Computed values

- SiH<sub>2</sub>/Co(0001), clean surface, adsorbed as the whole molecule, 1.19 per square nanometre: RPBE shortest bond from adsorbate Si to surface Co 2.25 Å
- SiH<sub>3</sub>SiHSiH<sub>3</sub> adsorbate on CoSi<sub>2</sub>(111), Si-terminated: rev-vdW-DF2 (remark: a bond is so stretched that an adsorbate may be little more than its pieces; some starts fell apart, so it may be short-lived) shortest Si–Co bond length between adsorbate and surface 2.33 Å, shortest bond from adsorbate Si to surface Si 2.48 Å, shortest H–Co bond length between adsorbate and surface 1.57 Å, shortest H–Si bond length between adsorbate and surface 1.77 Å, longest Si-H bond length in the adsorbate 1.51 Å, max. Si-Si bond length (adsorbate) 2.51 Å
- Co/Si-terminated CoSi(100) with adsorbed SiH<sub>2</sub>Cl: rev-vdW-DF2 shortest Si–Co bond length between adsorbate and surface 2.24 Å, shortest bond from adsorbate Si to surface Si 2.73 Å, shortest H–Co bond length between adsorbate and surface 1.59 Å, shortest Cl–Co bond length between adsorbate and surface 2.46 Å, longest Si-H bond length in the adsorbate 1.74 Å, intramolecular Si–Cl bond length of the adsorbed species 2.28 Å